Simulation summary

Crystal & Case & Method & Remark & Result \\
\hline
CoF/CoSi$_{2}$(110) with mixed Co/Si termination & - & rev-vdW-DF2 & some starts fell apart, so it may be short-lived & shortest Co–Si bond length between adsorbate and surface 2.48 Å; nearest-neighbour distance from adsorbate Co to surface Co 2.76 Å; r(Co–F) within the adsorbate 1.76 Å \\
Co(CO)$_{4}$ adsorbed on the mixed cobalt/silicon-terminated (100) face of CoSi already covered with 2.6 N(CH$_{3}$)$_{2}$ species per square nanometer & surface cell area 1.17 nm² & rev-vdW-DF2 & an adsorbed state may be short-lived; it may split as it lands & shortest Co–Si bond length between adsorbate and surface 2.45 Å; nearest-neighbour distance from adsorbate Co to surface Co 2.60 Å; shortest C–Co bond length between adsorbate and surface 1.82 Å; maximum Co-C bond length within the adsorbate 2.06 Å; maximum C-O bond length within the adsorbate 1.19 Å \\